At the DFT-r2SCAN level, fcc-Rh Σ9(114) GB (symmetric tilt, [1-10] axis) shows a nearest-neighbour Rh–Rh spacing (minimum) of 2.57 Å.